Calculated properties

- PbFePO5 (No. 12): DFT-r2SCAN calculated k-mesh bandgap (can be wider than the actual bandgap, values under 0.1 eV given as 0) 1.55 eV
- GeP, sheet, -0.5% biaxial strain in its plane: GLLB-SC calculated minimum direct band gap 2.795 eV